{"formula": "rubidium platinum selenide (Rb2PtSe2)", "sg": "Cmc21", "xc": "r2SCAN+rVV10", "mass density [g cm⁻³]": 5.86, "cohesive energy [eV/atom]": 3.67}
{"formula": "lanthanum actinium iron oxide (LaAc3Fe4O12)", "sg": "Im-3m", "xc": "hybrid DFT (HSE06)", "mass density [g cm⁻³]": 8.32}
{"formula": "rubidium cadmium arsenide (RbCd4As3)", "sg": "R-3m", "xc": "DFT (PBE)", "mass density [g cm⁻³]": 5.59, "decomposition energy ΔEd (compound minus competing phases) [meV atom⁻¹]": -14, "cohesive energy [eV/atom]": 1.83, "total density of states (TDOS) at EF [per eV per atom]": 0.04}
{"formula": "lithium strontium silicide (LiSrSi3)", "sg": "I4mm", "xc": "DFT (r2SCAN)", "mass density [g cm⁻³]": 3.09, "cohesive energy [eV/atom]": 3.69, "total density of states (TDOS) at EF [per eV per atom]": 0.20}
{"formula": "Cl5Re3S2", "sg": "R3", "case": "no spin", "xc": "DFT (PBE)", "mass density [g cm⁻³]": 4.15, "cohesive energy [eV/atom]": 4.35}
{"formula": "Li3Hg intermetallic", "sg": "I4/mmm", "xc": "DFT (r2SCAN)", "mass density [g cm⁻³]": 5.29, "decomposition energy ΔEd (compound minus competing phases) [meV atom⁻¹]": 14, "cohesive energy [eV/atom]": 1.57, "total density of states (TDOS) at EF [per eV per atom]": 0.35}
{"formula": "Ho2Al7 intermetallic", "sg": "C2/m", "xc": "DFT (PBE)", "mass density [g cm⁻³]": 4.95, "decomposition energy ΔEd (compound minus competing phases) [meV atom⁻¹]": 29, "total density of states (TDOS) at EF [per eV per atom]": 0.24}
{"formula": "B2C2W", "sg": "P63/mmc", "xc": "hybrid DFT (HSE06)", "mass density [g cm⁻³]": 9.71}
{"formula": "chalcopyrite CdSiAs2", "sg": "I-42d", "xc": "DFT (r2SCAN)", "mass density [g cm⁻³]": 5.04, "decomposition energy ΔEd (compound minus competing phases) [meV atom⁻¹]": -48, "cohesive energy [eV/atom]": 3.07, "expt.": "density = 5.12 g/cm³ (chalcopyrite, X-ray density, X-ray diffraction)"}
{"formula": "Lu6Co6Ni16Al intermetallic", "sg": "R-3m", "xc": "DFT (r2SCAN)", "mass density [g cm⁻³]": 10.02, "decomposition energy ΔEd (compound minus competing phases) [meV atom⁻¹]": 45, "cohesive energy [eV/atom]": 4.88, "total density of states (TDOS) at EF [per eV per atom]": 0.76}
{"formula": "PbBiTe2Br", "sg": "P63mc", "xc": "r2SCAN+rVV10", "mass density [g cm⁻³]": 7.08, "decomposition energy ΔEd (compound minus competing phases) [meV atom⁻¹]": 24, "cohesive energy [eV/atom]": 2.95}
{"formula": "potassium antimony hexafluoride", "sg": "Ia-3", "xc": "DFT (r2SCAN)", "mass density [g cm⁻³]": 3.49, "decomposition energy ΔEd (compound minus competing phases) [meV atom⁻¹]": -244, "cohesive energy [eV/atom]": 3.86, "expt.": "density = 3.457 g/cm³ (cubic)"}